{"formula": "a-InGaZnO₄ model prepared by cooling at 3 K/ps", "case": "O atom (bonded to 1 Ga and 2 Zn; 3.66 Å from the defect) at an O vacancy (charge +2; the missing O was bonded to 1 In, 1 Ga and 2 Zn; nearest metals Ga at 1.9 Å, In at 2.1 Å, Zn at 2.5 Å, Zn at 2.5 Å and In at 3.7 Å)", "xc": "r²SCAN", "remark": "not checked against measurements; a learned potential made the glass; without the cell's charged background, about 0.2 eV higher per unit of positive charge; with the core hole its sign may differ", "initial-state contribution to the O 1s binding energy shift from the average over O atoms in the defect-free film [eV]": -0.18, "initial-state O 1s core-level shift (CLS) from the same atom's binding energy in the pristine structure [eV]": -0.32}
{"formula": "OH-terminated α-quartz SiO₂(0001) (9.7 geminal silanols/nm²)", "case": "etch step (*O)2Si(OH)2 + HF(g) → (*O)SiF(OH)2 + *OH (HF breaking the Si-O back bond), simulation cell with a 1.44 nm² cross-section parallel to the surface", "xc": "r2SCAN+rVV10", "remark": "not checked against measurements", "adsorption energy before reaction (negative if bound) [eV]": -0.58, "ΔE_rxn (separated reactants → product) [eV]": -0.02, "product energy relative to the isolated reactants, at the most favourable site found [eV]": -0.29}